Computed values

DFT (r2SCAN) run on RbMnZnAs2 (I-4m2), transition: Curie finished: energy of the disordered local moment (DLM) state above the ordered state = 144 meV per spin, local magnetic moment size in the magnetically disordered state relative to the ordered state = 98 %, pressure change on spin disordering = -0.1 GPa